Calculated properties

We ran DFT-HSE06 on a neutral Mg vacancy in RbNaMg<sub>2</sub>Bi<sub>2</sub> (space group P4mm) (supercell of 24 atoms) (remark: doubtful: a missing or small moment may come from starting with too little spin, or none) and found that its net spin moment of the cell is 0.000 μB and its largest spin moment on one atom is 0.000 μB.

When Mg-site vanadium in B8 magnesium telluride (1 out of 36) is calculated with r2SCAN+D3(BJ)-ATM, the net spin moment of the cell is 3 μB and the largest spin moment on one atom is 2.773 μB.

We ran DFT-PBEsol on a neutral Tl self-interstitial in TlCrOsO<sub>6</sub> (space group P312) (supercell of 27 atoms) (remark: doubtful: the moment doesn't fit the electron count, so bands are partly filled on this k-mesh) and found that its net spin moment of the cell is 9.852 μB and its largest spin moment on one atom is 1.878 μB.

We ran AM05 on a neutral Sc vacancy in ScSbO<sub>4</sub> (space group C2/c) (supercell of 24 atoms) and found that its net spin moment of the cell is 3 μB and its largest spin moment on one atom is 0.631 μB.

When P-site Se in paraelectric SnPS<sub>3</sub> (1 out of 8) is calculated with DFT-PBEsol, the net spin moment of the cell is 1 μB and the largest spin moment on one atom is 0.284 μB.

We ran r2SCAN+D3(BJ)-ATM on a neutral Cl self-interstitial in LiBaInCl<sub>6</sub> (space group P312) (supercell of 27 atoms) and found that its net spin moment of the cell is 1 μB and its largest spin moment on one atom is 0.532 μB.

We ran DFT-PBEsol on a neutral Cs vacancy in CsTlO<sub>2</sub> (space group R-3m) (supercell of 28 atoms) and found that its net spin moment of the cell is 0.999 μB and its largest spin moment on one atom is 0.071 μB.

When a neutral Ta vacancy in calcium metatantalate (CaTa<sub>2</sub>O<sub>6</sub>) (space group C2/m) (supercell of 36 atoms) is calculated with AM05, the net spin moment of the cell is 1 μB and the largest spin moment on one atom is 0.481 μB.